{"compound": "Sn₂GeTe₃Se₃", "system": "nanosheet", "method": "PBE+D3(BJ)", "remark": "doubtful: it includes the strain energy of another functional's geometry", "E_mix (reference: Sn₂GeSe₆ and Sn₂GeTe₆ sheets of the same type) [meV/atom]": 27.46}